crystal & symmetry & case & method & remark & substitutional energy [eV] \\
\hline
La3CuSiS7 & P63 & Bi substituting for Si, 1 in 4 & vdW-DF-cx & doubtful: it includes the strain energy of another functional's geometry & 3.24 \\